Q: What does r²SCAN give for the asymmetric 50.1° grain boundary (2 -3 0)/(-2 8 -7) (Σ39) in L12 Ni3Si (remark: not checked against measurements)?
A: The grain boundary energy is 1.5 J/m².

Q: What does PBEsol give for the asymmetric 70.5° tilt grain boundary about [110], (0 0 1)/(-2 2 1) in bcc Mo (remark: not checked against measurements)?
A: The grain boundary energy is 1.36 J/m².

Q: What does r²SCAN give for the Σ29 (423)[11-2] symmetric tilt grain boundary in diamond-cubic C (remark: not checked against measurements)?
A: The grain boundary energy is 4.164 J/m² and the excess volume per area is 0.14 Å.

Task: estimate the RPBE result for the Σ37 (750)[001] symmetric tilt grain boundary in fcc Rh (remark: the same calculation in r2SCAN missed its lab check).
Answer: grain boundary energy 1.344 J/m²

Task: estimate the r²SCAN result for the (433) twin/matrix interface in β-Sn (remark: this method missed its lab check; r2SCAN puts another bulk phase lower; a lower structure may exist; may depend on the cell's size; the boundary is a wide layer; sensitive to the k-points).
Answer: grain boundary energy 0.246 J/m² and excess volume per area 0.28 Å

Q: What does r²SCAN give for the asymmetric 51.7° grain boundary (6 -8 5)/(2 0 -1) (Σ25) in CsCl-type RuAl (remark: not checked against measurements)?
A: The grain boundary energy is 1.69 J/m².

Q: What does PBEsol give for the Σ13 (320)[001] symmetric tilt grain boundary in L12 Al3Sc (remark: not checked against measurements; a lower structure may exist)?
A: The grain boundary energy is 0.945 J/m².

Q: What does PBEsol give for the asymmetric 50° grain boundary (-3 0 1)/(-5 -1 8) in C11b MoSi2 (remark: not checked against measurements)?
A: The grain boundary energy is 2.39 J/m².

Task: estimate the r²SCAN result for the Σ5 (001) twist grain boundary in rock-salt HfN (remark: not checked against measurements).
Answer: grain boundary energy 2.054 J/m² and excess volume per area 0.58 Å

Task: estimate the r²SCAN result for the (10-11)[1-210] symmetric tilt GB in hcp Hf (remark: this method missed its lab check).
Answer: grain boundary energy 0.175 J/m² and excess volume per area 0.09 Å

Task: estimate the PBEsol result for the FeB-type TiSi 94° (-1 -2 1)/(-3 -2 5) asymmetric GB (remark: not checked against measurements).
Answer: grain boundary energy 1.52 J/m²

Task: estimate the PBEsol result for the MnP-type NiSi 80° (1 0 1)/(1 -1 0) asymmetric GB (remark: not checked against measurements).
Answer: grain boundary energy 1.14 J/m²

Task: estimate the PBEsol result for the (401) twin boundary in β-Ga2O3 (remark: not checked against measurements).
Answer: grain boundary energy 0.939 J/m²

Task: estimate the RPBE result for the Σ27 (115)[1-10] symmetric tilt grain boundary in rock-salt TaC (remark: not checked against measurements).
Answer: grain boundary energy 1.850 J/m²

Task: estimate the PBEsol result for the Σ41 (910)[001] symmetric tilt grain boundary in bcc Ta (remark: the same calculation in r2SCAN missed its lab check; a lower structure may exist).
Answer: grain boundary energy 1.041 J/m²

Task: estimate the RPBE result for hcp Ru (11-25)[1-100] symmetric tilt grain boundary (remark: the same calculation in r2SCAN missed its lab check).
Answer: grain boundary energy 1.956 J/m²

Q: What does RPBE give for the Σ9 (771)/(-5-57)[1-10] asymmetric tilt grain boundary in fcc Ir (remark: the same calculation in r2SCAN missed its lab check; may depend on the cell's size)?
A: The grain boundary energy is 1.314 J/m².

Task: estimate the RPBE result for the asymmetric 44.4° grain boundary (1 -11 5)/(-1 -1 1) (Σ21) in bcc W (remark: not checked against measurements).
Answer: grain boundary energy 2.5 J/m²

Task: estimate the PBEsol result for the (11-20) twin boundary of WC-structured MoP (remark: not checked against measurements).
Answer: grain boundary energy 1.074 J/m²

Task: estimate the r²SCAN result for the (331) symmetric tilt boundary about the [1-10] axis in rutile-phase SnO<sub>2</sub> (remark: not checked against measurements; a lower structure may exist).
Answer: grain boundary energy 1.858 J/m² and excess volume per area 0.56 Å

Q: What does RPBE give for hcp Ti (11-27)[1-100] symmetric tilt grain boundary (remark: the same calculation in r2SCAN missed its lab check; a lower structure may exist; may depend on the cell's size; the boundary is a wide layer)?
A: The grain boundary energy is 0.756 J/m².

Q: What does r²SCAN give for the Σ7 (41-50) twin boundary in WC-type WC (remark: not checked against measurements)?
A: The grain boundary energy is 3.262 J/m² and the excess volume per area is 0.19 Å.

Task: estimate the RPBE result for the Σ21 (4-21)[11-2] symmetric tilt grain boundary in rock-salt TiN (remark: not checked against measurements).
Answer: grain boundary energy 2.020 J/m²

Q: What does RPBE give for the Σ65 (740)[001] symmetric tilt grain boundary in fcc Al (remark: the same calculation in r2SCAN missed its lab check)?
A: The grain boundary energy is 0.501 J/m².

Q: What does r²SCAN give for the Σ33 (714)[11-2] symmetric tilt grain boundary in CsCl-type RhAl (remark: not checked against measurements)?
A: The grain boundary energy is 1.673 J/m² and the excess volume per area is 0.46 Å.

Q: What does HSE06 give for the Σ33 (225)[1-10] symmetric tilt grain boundary in rock-salt MgO (remark: not checked against measurements)?
A: The grain boundary energy is 2.470 J/m².

Q: What does r²SCAN give for the asymmetric 35.4° grain boundary (1 -4 1)/(-11 -4 5) (Σ27) in fluorite CoSi2 (remark: not checked against measurements; may depend on the cell's size)?
A: The grain boundary energy is 1.47 J/m².

Q: What does PBEsol give for the (112)[1-10] symmetric tilt grain boundary in θ-CuAl2 (remark: not checked against measurements; a lower structure may exist; sensitive to the k-points)?
A: The grain boundary energy is 0.294 J/m².

Task: estimate the r²SCAN result for the Σ43 (761)[-111] symmetric tilt grain boundary in diamond-cubic Si (remark: not checked against measurements; may depend on the cell's size).
Answer: grain boundary energy 0.589 J/m² and excess volume per area 0.01 Å

Task: estimate the PBEsol result for the Σ59(553)[1-10] symmetrical tilt boundary in an fcc Ag bicrystal (remark: the same calculation in r2SCAN missed its lab check).
Answer: grain boundary energy 0.577 J/m²

Task: estimate the PBEsol result for the (031) twin boundary of C54-type TiSi<sub>2</sub> (axes ordered a < b < c) (remark: not checked against measurements).
Answer: grain boundary energy 0.740 J/m²

Q: What does r²SCAN give for the (11-23)[1-100] symmetric tilt GB in hcp Re (remark: this method missed its lab check)?
A: The grain boundary energy is 1.494 J/m² and the excess volume per area is 0.23 Å.